Calculated properties

Task: estimate the r2SCAN result for tetragonal Bi8Co9CuSn2Zr10 (P-4).
Answer: ΔE vs. competing phases -3 meV atom⁻¹

Q: What does r2SCAN give for triclinic GaGeLiO6Ti (P1)?
A: The ΔE vs. competing phases is 73 meV atom⁻¹.

Task: estimate the r2SCAN+rVV10 result for AgScS2 (Fd-3m).
Answer: ΔE vs. competing phases 30 meV atom⁻¹

Q: What does r2SCAN give for cubic As6Ir7Sc4 (Im-3m) (remark: with spin-orbit coupling)?
A: The ΔE vs. competing phases is 60 meV atom⁻¹.

Q: What does r2SCAN give for trigonal MgNaSr (P3m1)?
A: The ΔE vs. competing phases is 36 meV atom⁻¹ and the DOS(EF) is 0.63 per eV per atom.

Task: estimate the r2SCAN result for tetragonal lead hafnate (PbHfO3) (I4/m) (remark: with spin-orbit coupling).
Answer: ΔE vs. competing phases 99 meV atom⁻¹

Q: What does r2SCAN+rVV10 give for Ba2CaBi2 (Pnma)?
A: The ΔE vs. competing phases is 0 meV atom⁻¹.

Q: What does r2SCAN+rVV10 give for monoclinic antimony selenide (Sb2Se3) (P2_1/m)?
A: The ΔE vs. competing phases is 23 meV atom⁻¹.